Relaxed structures from a DFT study of these cases:
- MoO2Cl2 adsorbed on a full inhibitor layer of octylphosphonic acid (bound by OctPO3H2 + OH* → PC8H18O3* + H2O; 4.1 per nm²) on amorphous SiO2 with 4.1 OH per nm²
- the reaction [C8H17O3P]H* + MoO2Cl2 → [C8H17O3P]MoO2Cl* + HCl at a full inhibitor layer of octylphosphonic acid (bound by OctPO3H2 + OH* → PC8H18O3* + H2O; 4.1 per nm²) on amorphous SiO2 with 4.1 OH per nm²
- MoO2Cl2 adsorbed on a full inhibitor layer of octylphosphonic acid (bound by OctPO3H2 + OH* → PC8H18O3* + H2O; 4.1 per nm²), less one molecule per cell, on amorphous SiO2 with 4.1 OH per nm²
- the reaction O-H* + MoO2Cl2 → O-MoO2Cl* + HCl at a full inhibitor layer of octylphosphonic acid (bound by OctPO3H2 + OH* → PC8H18O3* + H2O; 4.1 per nm²), less one molecule per cell, on amorphous SiO2 with 4.1 OH per nm²

They can include metastable forms and reference structures, such as a clean host or a free molecule. Learned potentials proposed many of the starting structures, and made any amorphous part.

A slab (C40Cl2H97MoO72P5Si29), relaxed in r2SCAN+rVV10 with the first 34 atoms held:
246
Lattice="12.0481 0 0 -0.1842 12.0409 0 0 0 35" pbc="T T F"
H 6.495 8.504 6
H 1.397 2.37 6.221
H 5.891 4.253 6.189
H 11.44 11.547 6.236
O 0.269 11.591 6.618
O 0.771 2.226 6.933
O 8.161 3.645 7.092
H 10.633 4.226 7.212
Si 6.606 3.958 7.436
Si 6.571 8.685 7.449
Si 0.771 0.764 7.654
O 7.192 10.182 7.743
H 2.94 4.14 7.884
Si 9.444 3.98 8.027
O 5.941 2.668 8.147
O 7.549 7.546 8.092
O 5.076 8.57 8.086
O 2.237 0.405 8.21
O 6.488 5.182 8.481
O 9.145 0.083 8.704
O 11.695 0.874 8.784
O 9.067 5.368 8.81
O 3.884 10.753 8.875
O 9.703 2.679 8.951
Si 7.654 6.183 8.968
Si 7.948 10.878 9.001
Si 3.326 0.06 9.346
Si 10.2 1.178 9.301
Si 4.285 9.267 9.312
O 8.806 9.659 9.647
O 2.968 8.441 9.835
O 6.863 11.426 10.101
O 5.329 9.28 10.562
O 2.308 11.819 10.685
Si 2.989 4.287 9.326
O 2.95 5.88 9.472
O 4.473 1.168 9.666
Si 5.361 2.528 9.686
O 4.366 3.755 9.98
O 1.777 3.549 10.116
O 7.339 6.426 10.547
Si 2.831 7.023 10.575
O 10.276 1.068 10.908
O 6.474 2.657 10.896
Si 9.217 9.47 11.203
O 1.385 6.846 11.286
O 10.721 9.976 11.414
O 11.699 3.218 11.53
Si 1.268 3.299 11.637
O 4.135 7.012 11.553
O 8.988 7.975 11.742
Si 7.106 11.454 11.697
O 9 3.157 11.783
Si 10.409 2.336 11.921
Si 4.94 8.394 11.899
Si 7.648 7.086 11.993
Si 2.004 0.308 12.126
Si 7.563 2.455 12.099
O 8.256 10.415 12.083
O 7.805 0.86 12.151
O 1.972 1.939 12.215
O 0.303 11.863 12.285
O 6.381 7.999 12.509
O 1.628 4.595 12.562
O 5.839 11.071 12.631
Si 1.109 6.13 12.721
Si 11.46 10.6 12.702
O 3.881 9.209 12.821
O 7.894 6.067 13.216
O 0.348 9.379 13.194
O 11.618 6.183 13.258
O 2.715 11.606 13.268
O 10.657 1.818 13.419
O 7.265 2.802 13.687
O 1.881 7.148 13.744
O 10.409 11.189 13.797
Si 3.297 10.239 13.928
O 4.031 5.047 14.26
Si 1.111 8.479 14.299
Si 5.886 11.164 14.257
Si 10.349 0.624 14.465
H 3.113 4.787 14.549
O 6.186 0.661 14.604
Si 11.075 6.66 14.733
O 9.552 7.09 14.703
Si 7.977 6.409 14.834
O 7.154 10.247 14.757
O 8.792 0.833 14.884
Si 7.405 1.67 14.868
O 2.24 9.466 14.893
O 4.539 10.589 14.894
O 6.309 5.68 15.012
O -0.049 7.912 15.279
H 9.803 9.527 15.339
O 1.672 4.559 15.42
P 4.901 5.442 15.485
O 7.329 7.847 15.459
O 11.325 0.683 15.741
H 4.401 7.723 15.7
O 11.34 5.455 15.808
P 7.564 9.293 15.918
O 8.511 5.376 16.013
H 11.638 1.546 16.063
H 3.109 6.704 16.31
C 4.195 6.847 16.324
C 9.255 9.699 16.265
O 7.15 2.195 16.394
P 0.539 4.642 16.367
H 9.233 10.784 16.429
H 2.228 0.809 16.502
O 4.926 4.206 16.457
O 11.924 3.258 16.685
H 2.643 11.198 16.698
H 10.937 3.395 16.993
O 6.633 9.505 17.116
C 2.608 0.083 17.228
H 6.553 4.077 17.226
H 4.35 4.142 17.266
H 9.877 7.932 17.347
H 6.502 10.537 17.328
O 6.427 11.912 17.271
O 9.565 3.603 17.381
P 8.63 4.76 17.432
H 10.99 9.276 17.405
C 9.929 9.017 17.458
H 3.552 0.465 17.621
P 6.79 1.292 17.694
C 4.715 7.049 17.748
H 5.799 7.198 17.725
H 4.073 9.106 17.75
O 7.16 4.459 17.89
C 0.987 5.452 17.918
H 2.079 5.504 17.943
H 0.618 6.484 17.862
H 0.489 11.492 17.909
H 9.031 1.364 18.09
O 5.534 1.965 18.239
H 4.539 6.145 18.338
C 1.416 11.885 18.343
H 1.033 1.904 18.423
C 4.054 8.245 18.426
H 10.106 6.226 18.626
H 2.994 8.012 18.606
H 8.415 6.753 18.735
C 8.187 1.508 18.768
O 3.828 3.779 18.844
C 9.078 5.882 18.758
C 9.348 9.486 18.785
H 9.354 10.579 18.763
H 10.82 0.151 18.882
H 8.295 9.197 18.858
H 10.751 1.888 19.026
H 1.799 11.116 19.023
C 1.31 1.117 19.131
H 8.217 2.556 19.057
H 11.484 4.538 19.134
C 0.506 4.758 19.193
H 1.011 3.794 19.274
H 0.107 8.729 19.517
H 5.736 8.987 19.538
C 10.88 0.969 19.609
H 2.242 1.439 19.604
C 4.724 8.617 19.744
H 8.02 11.622 19.743
H 11.708 10.399 19.765
Mo 4.687 2.734 19.921
C 8.347 0.631 20.005
C 10.069 9.022 20.041
H 9.624 4.278 20.102
H 7.914 4.649 20.09
C 8.904 5.104 20.08
C 11.545 9.39 20.148
C 0.23 1.011 20.209
H 9.967 7.943 20.151
H 4.182 9.457 20.191
C 0.81 5.576 20.44
H 0.299 6.548 20.388
H 5.452 6.674 20.385
Cl 4.645 0.439 20.509
O 6.079 3.499 20.465
H 1.885 5.794 20.462
C 9.744 0.852 20.625
H 7.577 0.867 20.741
H 0.412 0.133 20.839
C 4.8 7.477 20.753
H 0.3 1.876 20.879
H 3.805 7.025 20.869
H 9.54 9.452 20.901
H 9.724 1.766 21.231
H 9.953 0.032 21.321
H 8.338 6.758 21.346
H 2 8.657 21.29
H 1.81 10.401 21.29
C 9.042 5.916 21.36
H 10.044 6.35 21.444
C -0.026 9.313 21.593
H 0.889 3.858 21.708
H 11.394 4.679 21.748
C 0.427 4.848 21.721
Cl 3.379 3.101 21.79
C 1.475 9.483 21.787
H 6.301 8.36 22.024
H 11.709 8.355 22.029
C 5.29 7.94 22.116
H 11.496 10.084 22.172
H 9.408 4.154 22.542
H 7.739 4.673 22.537
H 4.656 8.767 22.456
C 8.769 5.046 22.581
H 1.928 5.838 22.88
H 6.013 6.068 22.893
C 0.868 5.576 22.982
H 0.326 6.526 23.074
H 4.309 6.342 23.16
C 5.286 6.84 23.168
C 1.854 9.534 23.261
H 2.924 9.693 23.401
H 1.582 8.604 23.769
H 1.332 10.351 23.765
C 9.009 5.768 23.9
H 8.418 6.69 23.919
H 10.061 6.079 23.953
H 1.276 3.842 24.178
C 0.661 4.748 24.245
H 11.667 4.407 24.282
C 5.578 7.366 24.565
H 6.547 7.868 24.605
H 2.703 6.669 24.878
H 4.82 8.092 24.873
H 9.094 3.902 24.952
C 8.673 4.902 25.109
H 7.585 4.767 25.163
H 5.587 6.564 25.305
H 3.123 5.07 25.483
C 0.994 5.492 25.535
C 2.453 5.922 25.632
H 0.348 6.375 25.618
H 8.93 7.576 26.069
H 0.747 4.852 26.388
C 9.193 5.447 26.437
H 10.286 5.491 26.394
H 2.675 6.358 26.607
C 8.647 6.821 26.805
H 7.556 6.808 26.861
H 8.948 4.736 27.232
H 9.027 7.149 27.774
